Simulation summary

## rhombohedral magnesium zirconium oxide MgZrO3 in R3c, No. 161, interstitial nitrogen (N_{i})
the study of a defect (r²SCAN, against HSE06's band edges) results
E_f(defect) at EF = (EV + EC)/2 for the most favorable chemical potentials: 5.63 eV
energy to form the interstitial from its elemental reservoir at a mid-gap Fermi level: 4.60 eV

## trigonal NaNb6Se2Te6 in P-3, No. 147
r²SCAN+rVV10 results
magnetic moment per atom: 0.0 μB per atom

## tetragonal strontium copper silicide SrCu6Si2 in P4/mmm, No. 123
r²SCAN results
calculated Eg: 0.0 eV

## perovskite CrInO3
r²SCAN+U+rVV10 results
density ρ: 6.84 g/cc
energy relative to the most stable decomposition products: 26 meV per atom

## cubic Ge7InSc16Se32 in P-43m, No. 215
HSEsol results
mean atomic volume: 25 Å³ per atom

## Cu3Au-type Ir3Sc, Cu at infinite dilution
r²SCAN results
enthalpy of dissolution per Cu atom: 0.48 eV
dissolution energy of copper at saturation: 0.48 eV
relaxation volume of the Cu solute: -1.5 Å3
solution enthalpy difference (at saturation minus from the element): 0.00 eV

## orthorhombic CLaRu2Si in Cmcm, No. 63, no spin
r²SCAN results
density ρ: 7.88 g/cc
cohesive energy (E_coh): 6.37 eV/atom
D(EF): 0.524 per eV per atom

## orthorhombic Ga-Pb compound Ga5Pb(130) surface in Cmmm, No. 65
r²SCAN results
remark: perhaps lowered by a distortion
specific surface energy: 0.1 J m-2

## orthorhombic barium lutetium oxide BaLu2O4 in Cmcm, No. 63
G0W0 with spin-orbit coupling results
calculated Eg: 4.8 eV

## cubic magnesium nickel scandium oxide Mg7NiSc16O32 in P-43m, No. 215
r²SCAN0 results
remark: the magnetic order is undecided
magnetic moment per atom: 0.0 μB per atom

## orthorhombic AsTeY in Pnma, No. 62
HSE06 with spin-orbit coupling results
calculated Eg: 0.5 eV

## orthorhombic Sr-Pt-Ag-Sn compound Sr2PtAgSn2 in Pmc2_1, No. 26
r²SCAN+rVV10 results
mean atomic volume: 25 Å³ per atom

## rhombohedral gallium tin bromide Ga2SnBr6 in R3, No. 146
r²SCAN+rVV10 results
shear modulus μ: 4 GPa
Young's modulus of elasticity: 11 GPa

## tetragonal Sc5Se4Si in I4/m, No. 87
r²SCAN+rVV10 results
magnetic moment per atom: 0.0 μB per atom

## tetragonal Zr-Zn-Ga compound Zr4ZnGa in I422, No. 97
r²SCAN results
mean atomic volume: 20 Å³ per atom

## orthorhombic Sm-Cu-Sn compound Sm3Cu4Sn4 in Immm, No. 71
r²SCAN results
remark: 4f moments left out
magnetic moment per atom: 0.0 μB per atom